[TASK] tin on the indium site near the interface of a-HfO2 on a-In3GaZn2O8, site in the amorphous In3GaZn2O8 film, 2.4 Å off interface 2, CN = 6 (O) (remark: one site in one model; shallow levels aren't counted): stable charge state across the a-In3GaZn2O8 band gap = 1 e